With r²SCAN, we obtain for CuMgScS3 (space group P21/m, monoclinic) an average Bader volume of Cu of 11.9 Å3, an average Bader volume of Mg of 6.3 Å3, an average Bader volume of Sc of 10.0 Å3 and an average Bader volume of S of 26.4 Å3.
Calculations on NiRhAl2 (space group P4/mmm, tetragonal) with r²SCAN yield an average Bader volume of Ni of 17.4 Å3, an average Bader volume of Rh of 21.7 Å3 and an average Bader volume of Al of 5.5 Å3.
With r²SCAN+rVV10, we obtain for NaSr2Cd2Sb3 (space group Pnma, orthorhombic) an average Bader volume of Na of 11.8 Å3, an average Bader volume of Sr of 20.6 Å3, an average Bader volume of Cd of 24.9 Å3 and an average Bader volume of Sb of 46.8 Å3.
Calculations on Ce2(SeO3)3 (space group Pnma) with r²SCAN+U yield an average Bader volume of Ce of 17.1 Å3, an average Bader volume of Se of 16.2 Å3 and an average Bader volume of O of 14.2 Å3.
Calculations on V4Al2CN (space group P-3m1) with r²SCAN yield an average Bader volume of V of 10.3 Å3, an average Bader volume of Al of 16.1 Å3, an average Bader volume of C of 10.2 Å3 and an average Bader volume of N of 9.5 Å3.
Calculations on Ca2CuN2 (space group I4/mmm, tetragonal) with r²SCAN yield an average Bader volume of Ca of 12.6 Å3, an average Bader volume of Cu of 18.5 Å3 and an average Bader volume of N of 16.6 Å3.
Calculations on C4H4N6S4Zn (space group P212121, orthorhombic) with r²SCAN+rVV10 yield an average Bader volume of Zn of 12.4 Å3, an average Bader volume of C of 7.5 Å3, an average Bader volume of N of 14.4 Å3, an average Bader volume of H of 3.0 Å3 and an average Bader volume of S of 26.3 Å3.
Calculations on LiTlSnS2 (space group C2/m, monoclinic) with r²SCAN+rVV10 yield an average Bader volume of Li of 3.2 Å3, an average Bader volume of Tl of 30.9 Å3, an average Bader volume of Sn of 25.5 Å3 and an average Bader volume of S of 31.3 Å3.
With r²SCAN, we obtain for Mg2TiZn6 (space group P6/mmm, hexagonal) an average Bader volume of Mg of 6.1 Å3, an average Bader volume of Ti of 12.2 Å3 and an average Bader volume of Zn of 19.7 Å3.
With r²SCAN, we obtain for Nd2Co12P7 (space group P-6, hexagonal) an average Bader volume of Nd of 16.2 Å3, an average Bader volume of Co of 10.5 Å3 and an average Bader volume of P of 14.1 Å3.
With r²SCAN, we obtain for CaRhSn (space group Pnma, orthorhombic) an average Bader volume of Ca of 13.9 Å3, an average Bader volume of Rh of 26.6 Å3 and an average Bader volume of Sn of 24.9 Å3.
With r²SCAN, we obtain for Ca2PdCu2 (space group Immm, orthorhombic) an average Bader volume of Ca of 14.7 Å3, an average Bader volume of Pd of 28.9 Å3 and an average Bader volume of Cu of 21.0 Å3.
With r²SCAN+rVV10, we obtain for RbK2Br3 (space group Immm, orthorhombic) an average Bader volume of Rb of 28.7 Å3, an average Bader volume of K of 22.4 Å3 and an average Bader volume of Br of 48.5 Å3.
Calculations on LaPt2Au10 (space group Fmmm) with r²SCAN yield an average Bader volume of La of 20.7 Å3, an average Bader volume of Pt of 17.5 Å3 and an average Bader volume of Au of 19.1 Å3.
With r²SCAN, we obtain for K3Tl2RhO6 (space group C2/m, monoclinic) an average Bader volume of K of 17.5 Å3, an average Bader volume of Tl of 17.2 Å3, an average Bader volume of Rh of 12.1 Å3 and an average Bader volume of O of 13.0 Å3.
Calculations on HfZn2 (space group P-62m) with r²SCAN yield an average Bader volume of Hf of 15.6 Å3 and an average Bader volume of Zn of 16.7 Å3.
Calculations on Cr2RhIr5 (space group Amm2) with r²SCAN yield an average Bader volume of Cr of 8.8 Å3, an average Bader volume of Rh of 13.7 Å3 and an average Bader volume of Ir of 15.5 Å3.
Calculations on YBiSe3 (space group R3m, rhombohedral) with r²SCAN+rVV10 yield an average Bader volume of Y of 15.4 Å3, an average Bader volume of Bi of 24.4 Å3 and an average Bader volume of Se of 34.3 Å3.
With r²SCAN+rVV10, we obtain for W3Se2S4 (space group P-6m2, hexagonal) an average Bader volume of W of 13.2 Å3, an average Bader volume of Se of 22.9 Å3 and an average Bader volume of S of 22.6 Å3.
Calculations on KLaSiTe4 (space group P21, monoclinic) with r²SCAN+rVV10 yield an average Bader volume of K of 23.1 Å3, an average Bader volume of La of 23.8 Å3, an average Bader volume of Si of 15.1 Å3 and an average Bader volume of Te of 46.9 Å3.
Calculations on K2Be2F7 (space group C2/m) with r²SCAN yield an average Bader volume of K of 19.4 Å3, an average Bader volume of Be of 1.3 Å3 and an average Bader volume of F of 15.5 Å3.
Calculations on MnNiPtIn (space group F-43m) with r²SCAN yield an average Bader volume of Mn of 11.2 Å3, an average Bader volume of Ni of 13.5 Å3, an average Bader volume of Pt of 21.1 Å3 and an average Bader volume of In of 14.8 Å3.
With r²SCAN+rVV10, we obtain for C6H22CuN4O8 (space group P-1) an average Bader volume of N of 11.9 Å3, an average Bader volume of H of 3.4 Å3, an average Bader volume of Cu of 10.4 Å3, an average Bader volume of C of 6.3 Å3 and an average Bader volume of O of 16.9 Å3.
Calculations on TiPd (space group P4/mmm, tetragonal) with r²SCAN yield an average Bader volume of Ti of 10.8 Å3 and an average Bader volume of Pd of 20.1 Å3.
Calculations on WNi6Ir (space group Fmmm, orthorhombic) with r²SCAN yield an average Bader volume of W of 13.0 Å3, an average Bader volume of Ni of 10.6 Å3 and an average Bader volume of Ir of 15.9 Å3.
Calculations on CAs2O5 (space group P1, triclinic) with r²SCAN+rVV10 yield an average Bader volume of C of 3.2 Å3, an average Bader volume of As of 16.5 Å3 and an average Bader volume of O of 15.0 Å3.
With r²SCAN+rVV10, we obtain for ordered Rb0.5Na0.5AgBr2 (space group I222, orthorhombic) an average Bader volume of Rb of 27.1 Å3, an average Bader volume of Na of 10.2 Å3, an average Bader volume of Ag of 23.6 Å3 and an average Bader volume of Br of 38.4 Å3.
With r²SCAN+U, we obtain for Co3(SeO3)3·H2O (space group P-1, triclinic) an average Bader volume of Co of 9.7 Å3, an average Bader volume of H of 1.6 Å3, an average Bader volume of Se of 17.4 Å3 and an average Bader volume of O of 14.3 Å3.
With r²SCAN, we obtain for Ca2GaSi3 (space group Fmmm, orthorhombic) an average Bader volume of Ca of 14.3 Å3, an average Bader volume of Ga of 22.8 Å3 and an average Bader volume of Si of 24.4 Å3.
Calculations on Ba2MgAg2 (space group P4/mbm, tetragonal) with r²SCAN yield an average Bader volume of Ba of 31.2 Å3, an average Bader volume of Mg of 31.5 Å3 and an average Bader volume of Ag of 37.3 Å3.
With r²SCAN, we obtain for Li4CaIn8 (space group I4/mmm, tetragonal) an average Bader volume of Li of 3.8 Å3, an average Bader volume of Ca of 16.6 Å3 and an average Bader volume of In of 32.0 Å3.
With r²SCAN, we obtain for HfSn2 (space group P6222) an average Bader volume of Hf of 16.9 Å3 and an average Bader volume of Sn of 25.0 Å3.